formula, functional, remark, log10 of the high-pressure-limit rate constant (cm³ molecule⁻¹ s⁻¹) at 100 °C, log10 of the high-pressure-limit rate constant (cm³ molecule⁻¹ s⁻¹) at 200 °C, log10 of the high-pressure-limit rate constant (cm³ molecule⁻¹ s⁻¹) at 300 °C, log10 of the high-pressure-limit rate constant (cm³ molecule⁻¹ s⁻¹) at 400 °C
the gas-phase protolysis RuO(OH)2F2 + H2O → RuO(OH)3F + HF, transition-state theory with Eckart tunneling on PBE0-D3(BJ)//ωB97X-D3(BJ), the same calculation in ωB97M-V missed its lab check on rates, -17.0, -16.3, -15.9, -15.5